Calculated properties

## Hf6 O1 in R-3, No. 148, substitutional vanadium impurity at the hafnium site, 1 out of 24
PBEsol results
near-Fermi-level density of states (DOS, window half-width ≈ 0.4 eV): 0.678 states/eV per atom

## Mo1 Re1 S8 V2 in Pmm2, No. 25, neutral antisite molybdenum on the vanadium sublattice (site 1 of 2), supercell size: 24 atoms
r2SCAN+rVV10 results
near-Fermi-level density of states (DOS, window half-width ≈ 0.4 eV): 0.194 states/eV per atom

## Au6 Pd5 in C2/m, No. 12
PBEsol results
near-Fermi-level density of states (DOS, window half-width ≈ 0.4 eV): 0.810 states/eV per atom

## Ni5 Ru3 in Amm2, No. 38
r2SCAN+rVV10 results
near-Fermi-level density of states (DOS, window half-width ≈ 0.4 eV): 1.481 states/eV per atom

## Ag6 Al1 Ga1 Mg8 in I4/mmm, No. 139
r2SCAN+rVV10 results
near-Fermi-level density of states (DOS, window half-width ≈ 0.4 eV): 0.280 states/eV per atom

## B8 Mg1 Ta3 in P6/mmm, No. 191
HSE06 results
near-Fermi-level density of states (DOS, window half-width ≈ 0.4 eV): 0.198 states/eV per atom

## NiAs-type TiSe, substitutional hafnium impurity at the titanium site, 1 out of 18
GFN1-xTB (tight binding) results
near-Fermi-level density of states (DOS, window half-width ≈ 0.4 eV): 3.700 states/eV per atom

## LaCuO3 in R-3c, Lu substituting for La, 1 in 8
r²SCAN results
near-Fermi-level density of states (DOS, window half-width ≈ 0.4 eV): 0.253 states/eV per atom

## Co1 Ga1 Rh1 Zn1 in F-43m, No. 216
SOGGA11 results
near-Fermi-level density of states (DOS, window half-width ≈ 0.4 eV): 0.743 states/eV per atom

## RbLiHgF6 in P312, neutral Hg interstitial, 27-atom cell
r²SCAN results
near-Fermi-level density of states (DOS, window half-width ≈ 0.4 eV): 0.433 states/eV per atom

## Ga1 Rh7 in Fm-3m, No. 225, neutral rhodium-site vacancy (next to 12 Rh), supercell size: 32 atoms
r²SCAN results
near-Fermi-level density of states (DOS, window half-width ≈ 0.4 eV): 1.019 states/eV per atom

## Rh7Co2 in P-31m
r²SCAN results
remark: not the ground state
near-Fermi-level density of states (DOS, window half-width ≈ 0.4 eV): 1.235 states/eV per atom
spin polarisation in the vicinity of the Fermi level: -9.54 %
max. atomic spin moment ms: 2.255 Bohr magnetons

## Ir7 La3 Rh2 in C2/m, No. 12, substitutional palladium impurity at the rhodium site, 1 out of 6
r2SCAN+rVV10 results
near-Fermi-level density of states (DOS, window half-width ≈ 0.4 eV): 0.806 states/eV per atom

## Mg4Pd3 in R-3, neutral H interstitial, 28-atom cell
HISS results
near-Fermi-level density of states (DOS, window half-width ≈ 0.4 eV): 0.292 states/eV per atom

## Hf3 Si1 in I-4, No. 82
MS-PBEl results
near-Fermi-level density of states (DOS, window half-width ≈ 0.4 eV): 0.864 states/eV per atom

## Sc3PtNi2 in P4/mmm, Lu substituting for Sc (8-fold site), 1 in 12
AM05 results
near-Fermi-level density of states (DOS, window half-width ≈ 0.4 eV): 0.671 states/eV per atom

## C1 Si5 Sn6 in Cm, No. 8, substitutional cobalt impurity at the silicon site (site 5 of 5), 1 out of 15
PBEsol results
remark: doubtful: this method may have relaxed the cell to another structure than the given one
near-Fermi-level density of states (DOS, window half-width ≈ 0.4 eV): 0.200 states/eV per atom

## Cu1 Ti1 W1 in P4/nmm, No. 129
HSE06 results
near-Fermi-level density of states (DOS, window half-width ≈ 0.4 eV): 0.408 states/eV per atom

## Al1 Pd6 Y1 in P4/mmm, No. 123, neutral hydrogen interstitial defect, supercell size: 32 atoms
PBEsol results
near-Fermi-level density of states (DOS, window half-width ≈ 0.4 eV): 0.602 states/eV per atom

## Mo3NiB3 in Cmcm
vdW-DF2 results
near-Fermi-level density of states (DOS, window half-width ≈ 0.4 eV): 0.398 states/eV per atom

## Y6AsSb5 in C2/m
HSE06 results
near-Fermi-level density of states (DOS, window half-width ≈ 0.4 eV): 0.100 states/eV per atom

## As1 N2 P1 V4 in P-6m2, No. 187
r²SCAN results
near-Fermi-level density of states (DOS, window half-width ≈ 0.4 eV): 0.709 states/eV per atom

## O8 Ru3 Ti1 in P2/m, No. 10, neutral oxygen-site vacancy (site 1 of 4), supercell size: 48 atoms
r²SCAN results
near-Fermi-level density of states (DOS, window half-width ≈ 0.4 eV): 0.565 states/eV per atom

## Sb1 Sc4 Te4 in C2/m, No. 12
r²SCAN results
near-Fermi-level density of states (DOS, window half-width ≈ 0.4 eV): 0.357 states/eV per atom

## Al2 Mo2 Ti1 in P4/mbm, No. 127, neutral boron interstitial defect, supercell size: 30 atoms
LDA results
near-Fermi-level density of states (DOS, window half-width ≈ 0.4 eV): 0.531 states/eV per atom

## Co7 Rh4 Ru3 in P3m1, No. 156
r2SCAN+rVV10 results
near-Fermi-level density of states (DOS, window half-width ≈ 0.4 eV): 0.994 states/eV per atom
spin polarisation in the vicinity of the Fermi level: -20.15 %
max. atomic spin moment ms: 2.039 Bohr magnetons

## Ag2 Au1 In1 in I4/mmm, No. 139, neutral gold-site vacancy, supercell size: 36 atoms
r²SCAN results
near-Fermi-level density of states (DOS, window half-width ≈ 0.4 eV): 0.291 states/eV per atom

## Mn3FeNi12 in Cmmm, neutral Fe-on-Mn antisite (site 2 of 2), 32-atom cell
PBEsol results
near-Fermi-level density of states (DOS, window half-width ≈ 0.4 eV): 0.920 states/eV per atom
spin polarisation in the vicinity of the Fermi level: -4.84 %
M_tot per cell: 38.58 Bohr magnetons
max. atomic spin moment ms: 3.178 Bohr magnetons

## Ag1 Ni2 Zr2 in P4/mbm, No. 127, substitutional cobalt impurity at the nickel site, 1 out of 12
r²SCAN results
near-Fermi-level density of states (DOS, window half-width ≈ 0.4 eV): 0.720 states/eV per atom

## ZrIr5P in P4/mmm, neutral P vacancy, 28-atom cell
TASK results
near-Fermi-level density of states (DOS, window half-width ≈ 0.4 eV): 0.724 states/eV per atom

## Heusler FeCo2Ga, substitutional hafnium impurity at the gallium site, 12.5% Hf-doped
LDA results
near-Fermi-level density of states (DOS, window half-width ≈ 0.4 eV): 0.761 states/eV per atom
spin polarisation in the vicinity of the Fermi level: -39.53 %
M_tot per cell: 39.12 Bohr magnetons
max. atomic spin moment ms: 2.718 Bohr magnetons

## γ′-Pt3Al, substitutional palladium impurity at the platinum site, 1 out of 24
MVS results
near-Fermi-level density of states (DOS, window half-width ≈ 0.4 eV): 0.608 states/eV per atom